- Hf2 Ni2 Sn1 (space group P4/mbm), under uniaxial strain of +0.5% in the [001] direction: DFT-PBE density of states within about 0.2 eV of the Fermi energy 0.436 states/eV per atom, strain energy 0.155 meV atom⁻¹, σ (uniaxial, tension positive) 0.582 GPa
- PbSrZr2O6 (space group Fm-3m): SevenNet-0 (machine-learned potential) Voigt–Reuss–Hill shear modulus 78.02 GPa, Hill-averaged Young's modulus 201.2 GPa, single-crystal elastic constant C11 301.4 GPa, single-crystal elastic constant C12 88.10 GPa, single-crystal elastic constant C44 63.17 GPa, VRH Poisson's ratio 0.289